First-principles data

r2SCAN meta-GGA gives Fe2Se3S (space group Pm) (at 300 K) a frequency below which phonons contribute 50% of κ_L of 108 cm^-1 and a frequency below which phonons contribute 90% of κ_L of 201 cm^-1. r2SCAN meta-GGA predicts that rhombohedral SrCaO2 (space group R-3m, #166) has a square root of the per-axis mean-square displacement (MSD) of Sr at 298 K of 0.072 angstrom, a square root of the per-axis mean-square displacement (MSD) of Ca at 298 K of 0.076 angstrom and a square root of the per-axis mean-square displacement (MSD) of O at 298 K of 0.082 angstrom. r2SCAN meta-GGA gives orthorhombic CaBiGaB2O7 (space group Cmm2, #35) a powder SHG coefficient of 1.20 pm/V, a d_max for E(2ω) ∥ E(ω) of 2.11 pm/V and a nonlinear optical Miller delta δ_M of 0.049 pm/V. HSE06 + SOC gives holes in PdSnSe4 (space group C2/m) a S at carrier concentration 1e+18 cm⁻³ and T = 900 K of 35 μV/K, a S at carrier concentration 1e+19 cm⁻³ and T = 900 K of 108 μV/K and a S at carrier concentration 1e+20 cm⁻³ and T = 900 K of 134 μV/K.